Computed values

With r2SCAN meta-GGA, we obtain for rhombohedral CoLu6O12 (R-3) a density of states within about 0.4 eV of the Fermi energy of 0.420 states/eV per atom, an electron spin polarization in an energy window around E_F of -46.60 % and a highest spin moment of any atom of 1.642 Bohr magnetons.
With DFT (PBEsol), we obtain for CuMg2GaS4 (I-4) a lowest ω_opt(Γ) (< 0 if imaginary) of 88.52 cm-1, a relative permittivity ε_r (electronic contribution, averaged over directions) of 5.815 and a long-wavelength refractive index n_∞ averaged over polarisation directions of 2.412.
With HSE06 hybrid DFT, we obtain for La2RuZn3 (R-3m) a density of states within about 0.2 eV of the Fermi energy of 0.632 states/eV per atom.
With HSE06 hybrid DFT, we obtain for tetragonal GaRhZnTi (I-4m2) (remark: doubtful: the gap is so narrow that the bands may be inverted) an electron band mass of 0.97 m_e.
With DFT (PBEsol), we obtain for Na7BiO6 (R3) an average volume per atom of 14 Å³/atom.
With MACE-MPA-0 (machine-learned potential), we obtain for CoPt3Ni4 (P4/mmm) a ΔE_f of -0.1 eV atom⁻¹.
Calculations on Ta3Ga (Pm-3n) with SevenNet-0 (machine-learned potential) yield a bulk modulus B of 192 GPa.
With PET-MAD-S 1.6 (machine-learned potential), we obtain for orthorhombic GaW (Cmcm) (remark: without LO-TO splitting) an ω_max(Γ) of 271 cm-1.
With HSE06 hybrid DFT, we obtain for monoclinic Zn3MgS2Te2 (C2) (-0.8% [100] uniaxial strain) a calculated E_g (direct) of 2.604 eV, an energy relative to the unstrained structure of 0.275 meV/atom and an applied uniaxial stress (σ > 0 for tension) of -0.439 GPa.
With LAK, we obtain for trigonal LaLi3As2 (P-3m1) a calculated E_g (direct) of 1.380 eV.
With r2SCAN meta-GGA, we obtain for trigonal AlGa5Sb5As (P3m1) a calculated E_g (direct) of 0.278 eV.
Calculations on cubic NbAlBa2O6 (Fm-3m) (pressure: 1.5 GPa) with DFT (PBEsol) yield a calculated VBM–CBM gap of 3.1 eV.
With r2SCAN+D3(BJ), we obtain for GeSiC2 (P-6m2) an average volume per atom of 15 Å³/atom.
With PET-MAD-S 1.6 (machine-learned potential), we obtain for orthorhombic PdFrS2 (Cmcm) (remark: doubtful: it relaxed to a cell whose proportions differ from the given one's by over 8%) an average volume per atom of 36 Å³/atom.
With r2SCAN+D3(BJ)+SOC, we obtain for W5Ag (Cmmm) (+2% biaxial strain in the (001) plane, other dimensions held) a calculated VBM–CBM gap of 0.0 eV.
Calculations on tetragonal Pb2Fe (P42/mnm) with r2SCAN meta-GGA (remark: not the ground state) yield an average volume per atom of 27 Å³/atom.